Computed values

The etch step CH3F(g) → CH3 (on 1 Si) + F (on 1 Si) (CH3F breaking its C-F bond) on bare Si(100), with buckled dimers (p(2×2)) (1.18 nm² cell) was studied in rev-vdW-DF2//r2SCAN+rVV10 (remark: not checked against measurements), where its adsorption energy of the reactant in the initial state, negative when bound equals -0.39 eV and its ΔE_rxn (separated reactants → product) equals -3.47 eV. Within rev-vdW-DF2//r2SCAN+rVV10, the etch step (*N)2(*NH)SiF + HF(g) → (*N)2SiF2 + *NH2 (HF breaking the Si-N back bond (to *NH), with a neighbouring group of the surface as the proton's relay) on a-Si3N4 with 4.3 NH2/nm² and 4.3 NH/nm² (at the Si that starts bonded to F at 1.61, N at 1.70, N at 1.78 and N at 1.82 Å, whose 1.70 Å bond breaks, 1.16 nm² cell) (remark: not checked against measurements; one patch of a glass that a learned potential made; one site of one small amorphous model; the surface is metastable, as it has a lower form) is found to have an energy of adsorption before reaction (negative = favourable) of -0.66 eV.